Computed values

Ga7P4Sb3 (R3m) (-0.75% biaxial strain in the (11-20) plane) was studied in PBEsol, where its mean atomic volume equals 23 A^3/atom.

Within r2SCAN, Au1 Cd2 Zn3 (R-3m, #166) (-1% biaxial strain in the (0001) plane) is found to have a length of lattice vector a of 5.262 Å, a cell length c of 12.71 Å, a density of 10.10 g cm⁻³, an average nearest-neighbor distance of 2.758 Å, a d_min(Cd–first shell) of 3.060 Å and a longest Cd bond length in the first coordination shell of 3.223 Å.